First-principles data

Formula & Case & Functional & Remark & min. Co-Si bond distance [Å] & Largest bonded Co–Si distance [Å] & Co–P(ads) bond length [Å] \\
\hline
bare CoSi2(111), ending in a Si-Co-Si trilayer & surface Co atom (bonded to 7 Si, and to P of the adsorbate; 2.0 Å below the adsorbate-free surface's top heavy atom) beside reacted PCl3 (split into P (on Co and Si), 2 × Cl (on Si) and Cl (on Co and Si)), coverage 0.91 per nm² & r²SCAN+rVV10 & other products may be lower & 2.29 & 2.66 & 2.38 \\